Within SCAN+rVV10, ordered ZrSiSe<sub>0.75</sub>S<sub>0.25</sub> in I4mm is found to have an E<sub>f</sub> of -1.23 eV/atom. La4Se3S3 in Pmc21 was studied in HSE06, where its E<sub>f</sub> equals -2.36 eV/atom. Within PBEsol, Al<sub>3</sub>Zn<sub>2</sub> in R-3m is found to have an E<sub>f</sub> of 0.01 eV/atom. Within MACE-MPA-0 (machine-learned potential), Y<sub>3</sub>SbSe<sub>2</sub> in Immm is found to have an E<sub>f</sub> of -1.58 eV/atom. Be<sub>3</sub>Hg<sub>4</sub>Se<sub>2</sub>Te<sub>5</sub> in R3m was studied in HSE06, where its E<sub>f</sub> equals -0.30 eV/atom. Al<sub>2</sub>RhFe in P4/mmm was studied in TPSS (remark: doubtful: it includes the strain energy of another functional's geometry), where its E<sub>f</sub> equals -0.72 eV/atom. Within PET-OMat-S+D3(BJ) (machine-learned potential), ZnAg<sub>2</sub>SiSe<sub>4</sub> in Pmn2<sub>1</sub> is found to have an E<sub>f</sub> of -0.32 eV/atom. Pb<sub>3</sub>SiGe<sub>4</sub> in Amm2 was studied in PBEsol, where its E<sub>f</sub> equals 0.29 eV/atom. Hg$_2$Ge$_2$P$_3$Sb in C2, #5 was studied in LDA, where its E<sub>f</sub> equals 0.04 eV/atom. Zn<sub>2</sub>TiMg in Fm-3m was studied in r2SCAN, where its E<sub>f</sub> equals -0.12 eV/atom. Within PBEsol, HfBaP<sub>2</sub> in R-3m is found to have an E<sub>f</sub> of -1.16 eV/atom. CdAlInO4 in Imma was studied in r2SCAN, where its E<sub>f</sub> equals -2.16 eV/atom. Within SG4, Zn<sub>6</sub>AgZr<sub>2</sub> in P6/mmm is found to have an E<sub>f</sub> of -0.20 eV/atom. Within r2SCAN, VTi<sub>3</sub>Si<sub>2</sub> in Cmmm is found to have an E<sub>f</sub> of -0.56 eV/atom. Within r2SCAN, PtNa<sub>2</sub>I<sub>6</sub> in R-3 (remark: doubtful: it includes the strain energy of another functional's geometry) is found to have an E<sub>f</sub> of -0.92 eV/atom. CdScKF<sub>6</sub> in P312 was studied in r²SCAN+SOC, where its E<sub>f</sub> equals -3.38 eV/atom.